Computed values

orthorhombic FeMoF6 (Imma), (011) surface plane / r2SCAN+U / γ_surf 0.58 J/m2